Calculated properties

Calculations on ferroelectric orthorhombic (Pca2_1) Hf0.5Zr0.5O2(111) sandwiched between short-circuited Rh(111) electrodes (6 cation planes thick, ordered alloy, fcc Rh strained to fit the film, abrupt single-domain model, polarization counted from cubic fluorite, with 1/2 O added for each outermost cation at its top interface, polarized toward the top interface, at the interface that the polarization points away from) with r2SCAN+rVV10 (remark: not checked against measurements) yield a surface density of contacts between the film's Hf and the electrode's Rh of 15.5 per nm², a d_min(Hf_film–Rh_electrode) of 2.96 angstrom and an average Hf(film)–Rh(electrode) contact distance of 3.40 angstrom.